Calculated properties

We ran r2SCAN + spin-orbit coupling on CaAl2SiO4(OH)4 (I41/a) and found that its energy separation of the spin-split valence bands is 0.00 meV, its valence-band spin-splitting constant is 0.00 eV Å, its spin splitting of the conduction band is 0.00 meV and its conduction-band spin-splitting coefficient α is 0.00 eV Å.
We ran r2SCAN + spin-orbit coupling on K2Ca2AsP (P4mm) and found that its energy separation of the spin-split valence bands is 0.00 meV, its valence-band spin-splitting constant is 0.07 eV Å and its spin splitting of the conduction band is 0.00 meV.
When cesium indium aluminum selenide (Cs2InAlSe4) (C2, monoclinic) is calculated with r2SCAN + spin-orbit coupling, the energy separation of the spin-split valence bands is 6 meV and the spin splitting of the conduction band is 0.00 meV.
When barium aluminum tantalum oxide (Ba2AlTaO6) (Fm-3m, cubic) is calculated with r2SCAN + spin-orbit coupling, the energy separation of the spin-split valence bands is 0.00 meV, the valence-band spin-splitting constant is 0.00 eV Å, the conduction-band split-off energy is 0.34 eV, the spin splitting of the conduction band is 0.00 meV and the conduction-band spin-splitting coefficient α is 0.00 eV Å.